Task: estimate the DFT-r2SCAN result for a Ga atom (bonded to 4 O; 3.07 Å from the defect) at interstitial H (charge -1; as H on metal; nearest metals Zn at 1.6 Å, Zn at 1.8 Å, Ga at 3.1 Å, Ga at 3.1 Å and Zn at 3.3 Å) in amorphous Ga-Zn mixed oxide with a molar Ga-to-Zn ratio of 1:1 (remark: not checked against measurements; a learned potential made the glass; usually not the lowest form at this charge; without the cell's charged background, about 0.2 eV higher per unit of positive charge; with the core hole its sign may differ).
Answer: initial-state Ga 1s core-level binding energy shift relative to the Ga average in the defect-free film 0.14 eV and initial-state Ga 1s core-level shift (CLS) from the same atom's binding energy in the pristine structure 0.01 eV

Q: What does HSE06-D3(BJ)//r2SCAN+rVV10 give for the reaction N-H* + Sn(NMe2)4 → N-Sn(NMe2)3* + HNMe2 (first ligand exchange) on (NH2 + H)/Si(100)-(2×1) at one pair per dimer with all NH2 along the same edge of the row (A_cell = 1.18 nm²) (remark: its k-points omit Γ, so the gap may be too wide)?
A: The slab LUMO energy relative to vacuum after the reaction step (any gaseous product removed) is -2.32 eV.

Q: What does rev-vdW-DF2 give for the elementary step H2* → 2 H* on the Al/Ir-terminated (110) surface of IrAl bearing 2.9 preadsorbed N(CH3)2 per nm² (slab cell with a surface area of 1.02 nm²) (remark: the saddle is mainly another motion than the bond's breaking)?
A: The d_TS(H–H) of the breaking bond is 0.78 Å, the magnitude of the imaginary vibrational wavenumber at the saddle point, slab kept rigid is 530 cm⁻¹, the net Bader charge of the adsorbate at the transition state is -0.02 e and the ZPE(TS) − ZPE(reactant state) is -0.01 eV.

Task: estimate the rev-vdW-DF2//r2SCAN+rVV10 result for 4H-SiC(0001) with one H on each top Si atom, after adsorbing 3.1 HCl per nm² (0.98 nm² slab cell) (remark: a rebuilt layer, which a real surface needn't reach; on the hexagonally stacked one of this polytype's two terraces; r2SCAN+rVV10 missed its lab check on level shifts).
Answer: change in vacuum level on surface modification, aligned to the potential in the slab interior 0.07 eV

Task: estimate the DFT-PBEsol result for a 5-atom Mn cluster on bare TiC(100) (unreacted with the surface) (remark: the same calculation in r2SCAN+rVV10 missed its lab check).
Answer: energy difference between heaped or upright and flat-lying structures (former minus latter) -0.28 eV

Q: What does DFT-r2SCAN give for an added boron atom in amorphous Ti35Al15N50 (in one cell, at the highest saddle of the easiest endless path, with nearby atoms N 1.37, Ti 2.00, Ti 2.06, Ti 2.18, Ti 2.40 Å away) (remark: a learned potential made the glass; no mode is imaginary here, as the unstable one also moves the host)?
A: The vibration frequency of the softest of the three boron modes in a static host is 215 cm⁻¹, the B vibrational frequency (host atoms fixed, middle of three modes) is 729 cm⁻¹ and the highest of the three B vibrational frequencies with host atoms fixed is 1128 cm⁻¹.

Task: estimate the DFT-r2SCAN result for wurtzite-type GaN with calcium substituted on 16.7% and silicon on 16.7% of the cation sites ((0001) film, 0% biaxial strain, one Ga32Ca8Si8N48 SQS, single-domain) (remark: the same calculation in r2SCAN+rVV10 missed its lab check).
Answer: effective d33 of a film clamped by its substrate, along the film normal 2.07 pm/V

Q: What does DFT-HSE06 give for Fe on Ga's site next to Li on Ga's site in β-Ga2O3 (C2/m) (charge 0, spin 5/2, on the Ga site with 4 O at a mean 1.84 Å and the Ga site with 6 O at a mean 2.00 Å, about C1 symmetry, nucleus: Fe with 6 O at 1.73 to 2.11 Å, part of the defect and with the most spin) (remark: transition-metal guests' couplings missed their lab check; the orbital term is left out, and may be large)?
A: The isotropic hyperfine constant a of iron-57 is -14.8 MHz and the iron-57 axial hyperfine constant (A∥ − A_iso)/2 is -3.35 MHz.

Q: What does r2SCAN+rVV10 give for the reaction Ge-O + HCl → Ge-Cl + H-O of one molecule with one Ge-O bond in GeO2 with an amorphous structure (product of attack on a representative 1.74 Å Ge–O bond, attacked Ge initially coordinated by 4 O, leaving O by 2 Ge at 126° to that bond) (remark: a learned potential made the glass; the attacked bond doesn't fully break)?
A: The distance between the attacked Ge and the leaving O is 2.01 Å, the Ge···Cl separation of the attacked centre and the guest molecule's Cl is 2.30 Å, the separation of the migrating hydrogen from the molecule-derived chlorine is 2.39 Å and the distance between the leaving O and the transferred H is 0.98 Å.

Task: estimate the HSE06 on r2SCAN geometries result for a Zn atom (bonded to 4 O; 3.31 Å from the defect) at an O vacancy (charge +2; the missing O was bonded to 1 In and 2 Zn; nearest metals In at 2.1 Å, Zn at 2.3 Å, Zn at 2.4 Å, Zn at 3.1 Å and Zn at 3.1 Å) in amorphous In-Zn oxide (In:Zn = 1:5) (remark: such values missed their lab check; a learned potential made the glass).
Answer: ⁶⁷Zn NQCC (C_Q) 31.3 MHz

Task: estimate the G0W0@ωB97X-D3(BJ)//ωB97X-D3(BJ) result for gaseous VO(OiPr) (name: isopropoxooxovanadium) (remark: not checked against measurements).
Answer: vertical ionization energy from occupied level 7 (counted from the HOMO, degenerate levels as one) 13.0 eV, vertical ionization energy from occupied level 8 (counted from the HOMO, degenerate levels as one) 13.7 eV, vertical ionization energy from occupied level 9 (counted from the HOMO, degenerate levels as one) 13.9 eV, vertical ionization energy from occupied level 10 (counted from the HOMO, degenerate levels as one) 14.8 eV, vertical ionization energy from occupied level 11 (counted from the HOMO, degenerate levels as one) 15.5 eV and vertical ionization energy from occupied level 12 (counted from the HOMO, degenerate levels as one) 16.2 eV

Q: What does RPBE//r2SCAN+rVV10 give for the ligand transfer O* + COF2 → O-COF* + F*, which hands F to a top Ti atom (originally bonded to 5 O) on TiO2 (rutile, P4₂/mnm, clean (110) surface) (1.15 nm² slab cell) (remark: not checked against measurements; sensitive to the slab's thickness)?
A: The E_ads before reaction (negative = bound) is 0.00 eV and the reaction energy from the separated reactants to the product is -1.28 eV.

Task: estimate the DFT-PBEsol result for diffusion of the pair of substitutional Ag and a vacancy on Al sites along the Σ3 (112)[1-10] symmetric tilt grain boundary in L12 Al3Sc (remark: not checked against measurements).
Answer: segregation energy referenced to the identical defect in bulk Al3Sc (negative values favor segregation) -0.14 eV

Task: estimate the r2SCAN ΔSCF on HSE06 geometries result for a Si atom (bonded to 1 O at 1.68 Å and 3 Si at 2.32 to 2.36 Å; bonded to the added O; 1.0 Å into the Si from the interface) at a Si dangling bond (backed by three Si, a centre of the Pb family) with added OH (charge 0; 0.7 Å into the Si from the interface) in a stack of Si4O5N2 on (001) silicon (remark: atoms' shifts narrowly missed their lab check; one small model of the interface; the frozen core made Si's shifts 12% too large in test molecules).
Answer: Si 2p CLS vs. the same atom with the defect absent 0.67 eV

Q: What does LAK on r2SCAN geometries give for a Zn atom (bonded to 4 O at 1.91 to 2.03 Å) in a-In–Ga–Zn–O with cation ratio In:Ga:Zn = 1:2:1 (melt-quench model no. 8, without defects) (remark: such values missed their lab check; a learned potential made the glass)?
A: The ⁶⁷Zn NQCC (C_Q) is 31.6 MHz.

Q: What does r2SCAN on r2SCAN+rVV10 geometries give for the adsorbed product of the step AlMe2* → AlMe* + Me* (earlier: AlMe3 monomer dissociates at its bond to Me) on clean (10-10) surface of wurtzite ZnO (θ = 0.75 nm⁻²) (remark: the product may have lower forms)?
A: The vacuum level (VL) shift due to the adsorbate, referenced to the adsorbate-free surface is 0.26 eV.